[PBEsol on r2SCAN+rVV10 geometries] Pb-substituted perovskite BaTiO3 (1 Pb on Ba sites per 8 formula units), SG R3m, σ_ij = 0, pseudocubic a ≤ b ≤ c (remark: not checked against measurements): mean Born effective charge of Ti along a = 6.20 e, mean Born effective charge of Ti along b = 6.20 e, mean Born effective charge of Ti along c = 6.20 e, mean Born effective charge of O along a = -3.04 e, mean Born effective charge of O along b = -3.04 e, mean Born effective charge of O along c = -3.04 e
[r2SCAN-D4/SMD//B3LYP-D4] the aqueous cleavage of the Ge-Ge bond of Ge(OGeH3)(GeH3)2-GeH3 (a cluster model of germanium under its native oxide) by F⁻, 3 further explicit waters, etchant at 1 mol/L, direct path with no adduct (remark: this method missed its lab check): Gibbs energy of the reactant complex relative to the separated reactants (25 °C) = 26.9 kJ/mol, Gibbs energy of the intermediate relative to the separated reactants (with the bond broken and a new group on the center, 25 °C) = 112.2 kJ/mol, Gibbs energy of the second transition state relative to the separated reactants (Ge-O forms and H transfer, 25 °C) = 121.5 kJ/mol, Gibbs energy of the product complex relative to the separated reactants (25 °C) = 50.0 kJ/mol
[ωB97X-D3(BJ)] gaseous Sc(NH2)(OiPr)2, name: amidodiisopropoxoscandium: zero-point energy = 6.025 eV
[r²SCAN] Si dangling bond (backed by two Si and one Ge) with added F near the interface of HfO2/SiO2 on Si0.5Ge0.5(001) strained to Si, depth 0.6 Å in Si0.5Ge0.5, interface 4 = lower (001) Si0.5Ge0.5 face meeting SiO2 (remark: one site in one model; the site was built around H, so may be tight; a lower structure may be missing; not checked against measurements): binding energy (positive if bound) relative to interstitial F 6.6 Å into the Si0.5Ge0.5 (Fermi level at the VBM of Si0.5Ge0.5) = 2.61 eV, binding energy (positive if bound) relative to interstitial F 6.6 Å into the Si0.5Ge0.5 (Fermi level at mid-gap of Si0.5Ge0.5) = 2.50 eV, binding energy (positive if bound) relative to interstitial F 6.6 Å into the Si0.5Ge0.5 (Fermi level at the CBM of Si0.5Ge0.5) = 2.08 eV
[r2SCAN+rVV10 with PBEsol's Born charges and ε∞] CaTiO3 (perovskite, 8 f.u.) with Bi-for-Ca substitution (×2) and Ca vacancy (×1), 0 K clamped monodomain response, lowest-energy atomic arrangement found, zero-stress geometry in Pm, axes a_pc ≤ b_pc ≤ c_pc (remark: this method missed its lab check; the perovskite cell's tilts and polarity may come from its cation order; the cell is polar, so this may be a frozen ferroelectric's response; r2SCAN+rVV10 overestimates undoped CaTiO3's permittivity): permittivity between fields of ±1 MV/cm (along b) = 143, polarization induced by 1 MV/cm (along b, in the stiffer sense) = 11.65 μC/cm², energy density stored at 1 MV/cm (along b, in the stiffer sense) = 5.12 J/cm³, polarization induced by 1 MV/cm (along b, in the softer sense) = 13.52 μC/cm², energy density stored at 1 MV/cm (along b, in the softer sense) = 5.79 J/cm³
[rev-vdW-DF2] hydroxylated alpha-Al2O3 (0001) carrying 15.3 × 10¹⁴ bridging OH/cm², band of the Ru-C stretch of C bonded to three C and Ru (mixed with the antisymmetric Ru-C stretch of CH bonded to two C and Ru; one mode per cell) at the reacting site after the step O-H* + Ru(EtCp)2 → O-Ru(EtCp)* + EtCpH, lateral cell size 1.4 nm² (remark: the product may have lower forms): mean length of the stretching bonds = 2.115 Å
[DD-PBE0 on HSE06 geometries] monoclinic ZrO2 (P21/c), Nb on Zr's site next to Y on Zr's site, charge +1, spin 1/2, about C1 symmetry, nucleus: Y with 7 O at 2.18 to 2.36 Å, part of the defect, 2.36 Å from the atom with the most spin: net spin on the atom (in its Voronoi cell) = -0.005 electrons
[r2SCAN+rVV10] a Si dangling bond (backed by two Si and one O) near the interface of HfSiO4 on Si(001), 0.7 Å into the Si from interface 1, the upper (001) face of Si against HfSiO4, total charge 0, reaction: among the atoms of Si• + HCl, a step that breaks O-Hf and O-H and forms Si-H and Si-Cl (remark: one path at one site in one model; the start was held apart, and is no minimum; not checked against measurements): energy of the initial state relative to the neutral dangling bond alone and HCl in the gas = 0.31 eV
[r2SCAN+rVV10] hydroxylated monoclinic HfO2(-111), with 2.3 terminal OH and 2.3 bridging OH per nm², band of the C-C stretch of CH3 bonded to C (one mode per cell) at the reacting site after the step O-H* + ZnEt2 → O-ZnEt* + C2H6, 1.3 nm² cell (remark: such values missed their lab check in r2SCAN+rVV10; the product may have lower forms): harmonic wavenumber = 993 cm-1, harmonic wavenumber with D in place of H = 866 cm-1
[ωB97X-D3(BJ)] the gas-phase abstraction Pt(CH3)2(cod) + F → Pt(cyclo[CH2CH2CHCHCH2CHCHCH])(CH3)2 + HF, cod: 1,5-cyclooctadiene: Hirshfeld charge on the Pt in the first product = 0.35 e, F-H distance (new bond in the second product) = 0.93 Å, F-H Mayer bond order (new bond in the second product) = 0.97, Hirshfeld charge on the F in the second product = -0.22 e
[HSE] bixbyite In2O3 (Ia-3, cubic), Mg_In–Ga_In center, charge 0, spin 1/2, on the In site with 6 O at a mean 2.18 Å and the In site with 6 O at a mean 2.19 Å, about C1 symmetry, nucleus: In with 5 O at 2.11 to 2.20 Å, 2.57 Å from the atom with the most spin (remark: a lower, rearranged state exists; the isotropic part lacks core polarization): principal ¹¹⁵In hyperfine value (smallest in size) = -194 MHz, principal ¹¹⁵In hyperfine value (middle in size) = -198 MHz, principal ¹¹⁵In hyperfine value (largest in size) = -199 MHz
[rev-vdW-DF2 on r2SCAN+rVV10 geometries] isolated Al atom on suspended defect-free single-layer 2H-WSe2, strained 6% biaxially in tension (remark: the same calculation in r2SCAN+rVV10 missed its lab check; at its deepest site the atom has taken the place of one W, which it pushed off): binding energy (at its deepest site, against the free atom, positive if bound) = 2.15 eV
[r2SCAN+rVV10] a 3-atom Ta cluster on bare CoSi2(111), ending in a Si-Co-Si trilayer, lowest flat-lying form: shortest Ta-Ta distance within the cluster = 2.90 Å, shortest distance to a surface Si atom = 2.49 Å, net Bader charge on the cluster = 2.40 e, net Hirshfeld spin moment on the cluster = 0.0 μB, adhesion energy against the free cluster frozen in this shape (positive if bound) = 16.95 eV
[r2SCAN+rVV10] H/Ge(111) at a coverage of one H on every top-layer Ge atom, etch step (*Ge)SiI3 + H2O(g) → *GeH + SiI3(OH)(g) (H2O breaking the last Si-Ge back bond), periodic slab with a lateral area of 1.25 nm² (remark: not checked against measurements): adsorption energy before reaction (negative if bound) = -0.24 eV, reaction energy (from the separated reactants to the separated products) = -0.31 eV, reaction energy (from the separated reactants to the adsorbed products, before desorption) = -0.71 eV, desorption energy of the gaseous product = 0.40 eV
[PBEsol on HSE06 geometries] HfSiO4 (I4_1/amd, tetragonal), Co_Hf, charge -2, spin 3/2, about Cs symmetry, nucleus: O with 1 Si at 1.60 Å and 1 Hf at 2.04 Å, 2.39 Å from the atom with the most spin: isotropic ¹⁷O hyperfine coupling a = -7.97 MHz, axial ¹⁷O hyperfine coupling b (A∥ = a + 2b) = -2.62 MHz, quadrupole coupling eQVzz/h of ¹⁷O = -2.89 MHz, net spin on the atom (in its Voronoi cell) = 0.040 electrons
[RPBE on r2SCAN geometries] Zr (P6_3/mmc, hexagonal), diffusion of interstitial Cr (remark: not checked against measurements; activation energies built on it missed their lab check): migration barrier (along [001]) = 0.07 eV